{"compound": "Ge(111) with a single hydrogen atom chemisorbed on each first-layer germanium atom", "system": "etch step (*Ge)SiF3 + HCl(g) → *GeH + SiClF3(g) (HCl breaking the last Si-Ge back bond), 1.25 nm² cell", "method": "RPBE//r2SCAN+rVV10", "remark": "r2SCAN+rVV10 missed its lab check on barriers", "Ea (from the adsorbed state) [eV]": 1.74, "transition-state energy minus the sum of the isolated reactant energies [eV]": 1.79, "reverse activation energy relative to the adsorbed products [eV]": 2.32, "max(E_later − E_earlier) over all pairs of states on the reaction pathway, desorption included [eV]": 1.79}
{"compound": "hydroxylated α-Al2O3(0001), with 15.3 bridging OH per nm²", "system": "reaction O-H* + Sn(OMe)4 → O-Sn(OMe)3* + MeOH (first ligand exchange), 1.37 nm² cell", "method": "rev-vdW-DF2//r2SCAN+rVV10", "remark": "r2SCAN+rVV10 missed its lab check on barriers", "activation energy Ea measured from the adsorbed state [eV]": 0.23, "energy of the activated complex with the isolated reactants taken as zero [eV]": -1.65, "reverse activation energy relative to the adsorbed products [eV]": 0.21}
{"compound": "α-cristobalite SiO₂(101) with 4.9 Q3 silanols (single Si-OH) per nm²", "system": "reaction O-Sb(OEt)2* + Se(SiMe3)2 → O-Sb(OEt)(Se(SiMe3))* + SiMe3(OEt) (ligand swap with a co-reactant; following O-H* + Sb(OEt)3 → O-Sb(OEt)2* + EtOH; the grafted Sb is bonded to one O of the surface), 1.63 nm² cell", "method": "rev-vdW-DF2//r2SCAN+rVV10", "remark": "not checked against measurements", "Ea from the adsorbed state [eV]": 0.91, "ΔE‡ measured from the infinitely separated reactants [eV]": 0.21, "reverse activation energy from the adsorbed products [eV]": 0.75}
{"compound": "Si(100)-(2×1), with one F on each dimer atom", "system": "etch step (*Si)2(*SiF)SiF + NF3(g) → (*Si)(*SiF)SiF2 + *Si(NF2) (NF3 breaking the Si-Si back bond), 1.18 nm² cell", "method": "RPBE//r2SCAN+rVV10", "remark": "r2SCAN+rVV10 missed its lab check on barriers; a lower path may exist; other bonds change too", "Ea (from the adsorbed state) [eV]": 0.51, "transition-state energy minus the sum of the isolated reactant energies [eV]": 0.77, "ΔE‡_rev [eV]": 1.43, "ΔE‡_overall (maximum of Ej − Ei with state j after state i) [eV]": 0.77}
{"compound": "β-Si3N4(0001) with 6.0 NH2 and 6.0 NH per nm²", "system": "reaction N-SiH2(NEt2)* + N2H4 → N-SiH2(NHNH2)* + HNEt2 (co-reactant's ligand exchange; following N-H* + SiH2(NEt2)2 → N-SiH2(NEt2)* + HNEt2; the grafted Si is bonded to one NH of the surface), 1.50 nm² cell", "method": "HSE06-D3(BJ)//r2SCAN+rVV10 with a CCSD(T) cluster correction", "remark": "r2SCAN+rVV10 missed its lab check on barriers", "activation energy Ea measured from the adsorbed state [eV]": 1.62, "energy of the activated complex with the isolated reactants taken as zero [eV]": 1.18, "reverse activation energy relative to the adsorbed products [eV]": 1.47, "overall barrier Eb (biggest climb from any state to a downstream state, up to and including desorption) [eV]": 1.62}